Computed values

DFT (r2SCAN) run on Ti4ON4 (space group #8) finished: E_f = -2.06 eV per atom
r2SCANh run on KNaMo2O6 (space group #123) finished: E_f = -2.16 eV per atom
DFT (r2SCAN) run on Cu2SiO5 (space group #2) finished: E_f = -1.48 eV per atom
DFT (r2SCAN) run on BeSe (space group #194) finished: E_f = -0.37 eV per atom